compound	space group	case	theory	remark	ν_res, lowest resonant scattering frequency of phonons, sharp or broad, from phase shifts [THz]
wurtzite AlN	P63mc	interstitial Zn, neutral	r2SCAN + T-matrix	not checked against measurements	2.6